Calculated properties

r²SCAN predicts that one additional O atom incorporated in an amorphous Ta₇₅Si₂₅ matrix (in one cell, at the highest saddle of the easiest endless path, with nearby atoms Ta 2.02, Ta 2.10, Ta 2.19, Ta 2.57 Å away, without zero-point energy) (remark: not checked against measurements; for H in metallic glasses such barriers are mostly above the measured ones; a learned potential made the glass) has a per-atom permeation barrier with respect to gaseous triplet O₂ of -2.25 eV and a diffusion activation energy of 1.88 eV.
PBEsol on rescaled r²SCAN geometries predicts that an extra Cl atom in amorphous Ru50Ta50 (in one cell, at the highest saddle of the easiest endless path, with nearby atoms Ta 2.32, Ta 2.33, Ru 2.48, Ta 2.48, Ru 2.59, Ta 2.71 Å away, without zero-point energy) (remark: not checked against measurements; for H in metallic glasses such barriers are mostly above the measured ones; a learned potential made the glass) has a permeation activation energy EP per atom with respect to Cl₂ gas of 2.70 eV and a diffusion activation energy of 2.08 eV.
RPBE on rescaled r²SCAN geometries predicts that an extra F atom in amorphous Mo2C (in one cell, at the highest saddle of the easiest endless path, with nearby atoms Mo 2.04, Mo 2.06, Mo 2.24, Mo 2.36, Mo 2.49 Å away, without zero-point energy) (remark: not checked against measurements; an unconverged hop may be higher; for H in metallic glasses such barriers are mostly above the measured ones; a learned potential made the glass) has a permeation activation energy EP per atom with respect to F₂ gas of 1.05 eV.
RPBE on rescaled r²SCAN geometries gives one additional F atom incorporated in an amorphous Ti₄₂Si₈N₅₀ matrix (in one cell, at the highest saddle of the easiest endless path, with nearby atoms Ti 2.01, Ti 2.03, Ti 2.07, N 2.30, Ti 2.49 Å away, without zero-point energy) (remark: not checked against measurements; for H in metallic glasses such barriers are mostly above the measured ones; a learned potential made the glass) a permeation activation energy EP per atom with respect to F₂ gas of -1.47 eV.
PBEsol on rescaled r²SCAN geometries gives an extra O atom in amorphous Ta4N (in one cell, at the highest saddle of the easiest endless path, with nearby atoms Ta 1.99, Ta 2.00, Ta 2.09 Å away, without zero-point energy) (remark: not checked against measurements; for H in metallic glasses such barriers are mostly above the measured ones; a learned potential made the glass) a per-atom permeation barrier with respect to gaseous triplet O₂ of -1.85 eV and a diffusion activation energy of 2.26 eV.
PBEsol on rescaled r²SCAN geometries predicts that an extra Cl atom in amorphous MoN (mean over cells, without zero-point energy) (remark: not checked against measurements; leaves out a cell with no converged saddle; for H in metallic glasses such barriers are mostly above the measured ones; a learned potential made the glass) has a permeation activation energy EP per atom with respect to Cl₂ gas of 2.79 eV.
r²SCAN predicts that one additional O atom incorporated in an amorphous Al₆₀Ti₄₀ matrix (in one cell, at the highest saddle of the easiest endless path, with nearby atoms Al 1.83, Al 1.86, Ti 1.96, Ti 2.47 Å away, without zero-point energy) (remark: not checked against measurements; for H in metallic glasses such barriers are mostly above the measured ones; a learned potential made the glass) has a per-atom permeation barrier with respect to gaseous triplet O₂ of -3.34 eV and a diffusion activation energy of 1.61 eV.
r²SCAN predicts that an extra Cl atom in amorphous Ti37Al27C36 (mean over cells, without zero-point energy) (remark: not checked against measurements; for H in metallic glasses such barriers are mostly above the measured ones; a learned potential made the glass) has a permeation activation energy EP per atom with respect to Cl₂ gas of 1.74 eV.
PBEsol on rescaled r²SCAN geometries predicts that one additional N atom incorporated in an amorphous Ta₃₆Si₁₄N₅₀ matrix (in one cell, at the highest saddle of the easiest endless path, with nearby atoms Si 1.66, Ta 2.03, Ta 2.05 Å away, without zero-point energy) (remark: not checked against measurements; a cell of the glass isn't fully settled; exchange with the host's own atoms wasn't searched, and may be easier; for H in metallic glasses such barriers are mostly above the measured ones; a learned potential made the glass) has a permeation activation energy EP per atom with respect to N₂ gas of 0.92 eV and a diffusion activation energy of 2.71 eV.
r²SCAN predicts that one additional O atom incorporated in an amorphous Ta₂N matrix (mean across simulation boxes, uncorrected for zero-point motion) (remark: not checked against measurements; for H in metallic glasses such barriers are mostly above the measured ones; a learned potential made the glass) has a per-atom permeation barrier with respect to gaseous triplet O₂ of -2.13 eV.
PBEsol on rescaled r²SCAN geometries predicts that one additional Cl atom incorporated in an amorphous Ti₄₂Si₈N₅₀ matrix (in one cell, at the highest saddle of the easiest endless path, with nearby atoms Si 2.16, Ti 2.23, Si 2.37, Ti 2.43, Ti 2.54 Å away, without zero-point energy) (remark: not checked against measurements; for H in metallic glasses such barriers are mostly above the measured ones; a learned potential made the glass) has a permeation activation energy EP per atom with respect to Cl₂ gas of 1.59 eV.
RPBE on rescaled r²SCAN geometries predicts that one additional F atom incorporated in an amorphous Ti₃₅Si₂₂N₄₃ matrix (in one cell, at the highest saddle of the easiest endless path, with nearby atoms Ti 1.99, Ti 2.00, Si 2.40 Å away, without zero-point energy) (remark: not checked against measurements; for H in metallic glasses such barriers are mostly above the measured ones; a learned potential made the glass) has a permeation activation energy EP per atom with respect to F₂ gas of -1.43 eV and a diffusion activation energy of 2.65 eV.
RPBE on rescaled r²SCAN geometries predicts that one additional O atom incorporated in an amorphous Ti₄₂Si₈N₅₀ matrix (in one cell, at the highest saddle of the easiest endless path, with nearby atoms Si 1.72, Ti 2.15, Ti 2.19, Ti 2.71 Å away, without zero-point energy) (remark: not checked against measurements; a saddle's energy may be too low, if the glass itself settled; for H in metallic glasses such barriers are mostly above the measured ones; a learned potential made the glass) has a per-atom permeation barrier with respect to gaseous triplet O₂ of -0.77 eV and a diffusion activation energy of 3.06 eV.
RPBE on rescaled r²SCAN geometries predicts that one additional H atom incorporated in an amorphous Ti₃₅Si₂₂N₄₃ matrix (mean across simulation boxes, uncorrected for zero-point motion) (remark: not checked against measurements; for H in metallic glasses such barriers are mostly above the measured ones; a learned potential made the glass) has a permeation activation energy EP per atom with respect to H₂ gas of 1.17 eV and a diffusion activation energy of 1.35 eV.
RPBE on rescaled r²SCAN geometries gives an extra O atom in amorphous WSi2 (in one cell, at the highest saddle of the easiest endless path, with nearby atoms Si 1.76, Si 1.92, W 2.42, W 2.47, W 2.66 Å away, without zero-point energy) (remark: not checked against measurements; for H in metallic glasses such barriers are mostly above the measured ones; a learned potential made the glass) a per-atom permeation barrier with respect to gaseous triplet O₂ of -0.02 eV and a diffusion activation energy of 2.75 eV.
r²SCAN gives an extra H atom in amorphous Ta2N (in one cell, at the highest saddle of the easiest endless path, with nearby atoms Ta 1.82, Ta 1.83, Ta 1.87 Å away, without zero-point energy) (remark: not checked against measurements; for H in metallic glasses such barriers are mostly above the measured ones; a learned potential made the glass) a permeation activation energy EP per atom with respect to H₂ gas of 0.26 eV and a diffusion activation energy of 0.97 eV.
r²SCAN gives one additional F atom incorporated in an amorphous Ti₃₇Al₂₇C₃₆ matrix (in one cell, at the highest saddle of the easiest endless path, with nearby atoms Al 1.73, Ti 2.01, Al 2.54 Å away, without zero-point energy) (remark: not checked against measurements; a cell of the glass isn't fully settled; for H in metallic glasses such barriers are mostly above the measured ones; a learned potential made the glass) a permeation activation energy EP per atom with respect to F₂ gas of -2.58 eV and a diffusion activation energy of 1.71 eV.
RPBE on rescaled r²SCAN geometries gives one additional O atom incorporated in an amorphous W₂N matrix (single supercell, highest TS on the easiest percolation path, d(W) = 1.96, 2.03, 2.05 Å, w/o ZPE) (remark: not checked against measurements; a cell of the glass isn't fully settled; one hop may have a higher saddle; for H in metallic glasses such barriers are mostly above the measured ones; a learned potential made the glass) a per-atom permeation barrier with respect to gaseous triplet O₂ of -0.37 eV and a diffusion activation energy of 1.96 eV.
r²SCAN gives an extra C atom in amorphous TiSi (mean over cells, without zero-point energy) (remark: not checked against measurements; for H in metallic glasses such barriers are mostly above the measured ones; a learned potential made the glass) an activation energy of permeation (per atom, from diamond) of 1.50 eV and a diffusion activation energy of 2.27 eV.
r²SCAN predicts that one additional H atom incorporated in an amorphous Ir₄₅Ta₅₅ matrix (single supercell, highest TS on the easiest percolation path, d(Ta) = 1.80, 1.80, 1.83 Å, w/o ZPE) (remark: this method missed its lab check on diffusion barriers; for H in metallic glasses such barriers are mostly above the measured ones; a learned potential made the glass) has a permeation activation energy EP per atom with respect to H₂ gas of 0.54 eV and a diffusion activation energy of 0.91 eV.
RPBE on rescaled r²SCAN geometries predicts that an extra C atom in amorphous TaN (mean over cells, without zero-point energy) (remark: not checked against measurements; leaves out a cell with no converged saddle; for H in metallic glasses such barriers are mostly above the measured ones; a learned potential made the glass) has an activation energy of permeation (per atom, from diamond) of 3.23 eV.
r²SCAN predicts that one additional H atom incorporated in an amorphous Mo₂C matrix (single supercell, highest TS on the easiest percolation path, d(Mo) = 1.74, 1.77, 1.77 Å, w/o ZPE) (remark: not checked against measurements; for H in metallic glasses such barriers are mostly above the measured ones; a learned potential made the glass) has a permeation activation energy EP per atom with respect to H₂ gas of 0.65 eV and a diffusion activation energy of 0.82 eV.
r²SCAN predicts that one additional O atom incorporated in an amorphous Ti₃₅Si₂₂N₄₃ matrix (in one cell, at the highest saddle of the easiest endless path, with nearby atoms Si 1.84, Si 1.85, Ti 2.09 Å away, without zero-point energy) (remark: not checked against measurements; for H in metallic glasses such barriers are mostly above the measured ones; a learned potential made the glass) has a per-atom permeation barrier with respect to gaseous triplet O₂ of -1.85 eV and a diffusion activation energy of 2.44 eV.
RPBE on rescaled r²SCAN geometries predicts that one additional N atom incorporated in an amorphous Ru₅₀Ta₅₀ matrix (in one cell, at the highest saddle of the easiest endless path, with nearby atoms Ta 2.01, Ru 2.02, Ta 2.03, Ta 2.31 Å away, without zero-point energy) (remark: not checked against measurements; for H in metallic glasses such barriers are mostly above the measured ones; a learned potential made the glass) has a permeation activation energy EP per atom with respect to N₂ gas of 0.29 eV and a diffusion activation energy of 1.78 eV.
PBEsol on rescaled r²SCAN geometries predicts that one additional N atom incorporated in an amorphous TiSi matrix (in one cell, at the highest saddle of the easiest endless path, with nearby atoms Ti 1.93, Si 1.95, Si 2.01, Ti 2.02, Ti 2.04 Å away, without zero-point energy) (remark: not checked against measurements; for H in metallic glasses such barriers are mostly above the measured ones; a learned potential made the glass) has a permeation activation energy EP per atom with respect to N₂ gas of -0.08 eV.
RPBE on rescaled r²SCAN geometries predicts that an extra H atom in amorphous Ti60Ni40 (in one cell, at the highest saddle of the easiest endless path, with nearby atoms Ni 1.63, Ni 1.65, Ti 1.93, Ti 2.22, Ti 2.32 Å away, without zero-point energy) (remark: the same calculation in r2SCAN missed its lab check on diffusion barriers; for H in metallic glasses such barriers are mostly above the measured ones; a learned potential made the glass) has a permeation activation energy EP per atom with respect to H₂ gas of 0.11 eV and a diffusion activation energy of 0.72 eV.
r²SCAN predicts that one additional B atom incorporated in an amorphous MoN matrix (in one cell, at the highest saddle of the easiest endless path, with nearby atoms N 2.09, Mo 2.10, Mo 2.16, Mo 2.19, Mo 2.19, Mo 2.22 Å away, without zero-point energy) (remark: not checked against measurements; for H in metallic glasses such barriers are mostly above the measured ones; a learned potential made the glass) has an activation energy of permeation (per atom, from α-rhombohedral B) of 1.55 eV and a diffusion activation energy of 1.70 eV.
PBEsol on rescaled r²SCAN geometries predicts that an extra F atom in amorphous TiSi (in one cell, at the highest saddle of the easiest endless path, with nearby atoms Ti 2.10, Ti 2.12, Ti 2.19, Si 2.28 Å away, without zero-point energy) (remark: not checked against measurements; for H in metallic glasses such barriers are mostly above the measured ones; a learned potential made the glass) has a permeation activation energy EP per atom with respect to F₂ gas of -0.96 eV.
PBEsol on rescaled r²SCAN geometries predicts that one additional N atom incorporated in an amorphous WSi₂ matrix (in one cell, at the highest saddle of the easiest endless path, with nearby atoms Si 1.79, Si 1.83, W 2.13, W 2.16 Å away, without zero-point energy) (remark: not checked against measurements; for H in metallic glasses such barriers are mostly above the measured ones; a learned potential made the glass) has a permeation activation energy EP per atom with respect to N₂ gas of 0.99 eV and a diffusion activation energy of 1.99 eV.
r²SCAN predicts that an extra H atom in amorphous Cu50Zr50 (in one cell, at the highest saddle of the easiest endless path, with nearby atoms Zr 1.95, Zr 1.97, Zr 2.00 Å away, without zero-point energy) (remark: this method missed its lab check on diffusion barriers; for H in metallic glasses such barriers are mostly above the measured ones; a learned potential made the glass) has a permeation activation energy EP per atom with respect to H₂ gas of -0.44 eV and a diffusion activation energy of 0.49 eV.
RPBE on rescaled r²SCAN geometries gives one additional O atom incorporated in an amorphous Mo₂C matrix (in one cell, at the highest saddle of the easiest endless path, with nearby atoms Mo 1.96, Mo 1.99, Mo 2.16, C 2.24, Mo 2.40 Å away, without zero-point energy) (remark: not checked against measurements; for H in metallic glasses such barriers are mostly above the measured ones; a learned potential made the glass) a per-atom permeation barrier with respect to gaseous triplet O₂ of 0.56 eV and a diffusion activation energy of 2.38 eV.
r²SCAN gives one additional O atom incorporated in an amorphous Ir₄₅Ta₅₅ matrix (in one cell, at the highest saddle of the easiest endless path, with nearby atoms Ta 1.98, Ir 2.00, Ta 2.07, Ta 2.41 Å away, without zero-point energy) (remark: not checked against measurements; for H in metallic glasses such barriers are mostly above the measured ones; a learned potential made the glass) a per-atom permeation barrier with respect to gaseous triplet O₂ of -1.58 eV and a diffusion activation energy of 1.88 eV.